{"formula": "barium monoferrite (BaFe₂S₄)", "sg": "I4/m", "xc": "DFT-r2SCAN", "nearest neighbours (Fe–S) [Å]": 2.22, "nearest neighbours (Ba–S) [Å]": 3.31}
{"formula": "Bi2NiMnO6", "sg": "C2/c", "xc": "r2SCAN+U", "nearest neighbours (Mn–O) [Å]": 1.90, "nearest neighbours (Ni–O) [Å]": 2.06, "nearest neighbours (Bi–O) [Å]": 2.24}